## CoSn₄ (Ccce)
TM results
remark: doubtful: it includes the strain energy of another functional's geometry
energy of formation: -0.20 eV/atom

## ZnCdSe2 (Pmc21)
PET-OMat-S (machine-learned potential) results
energy of formation: -0.66 eV/atom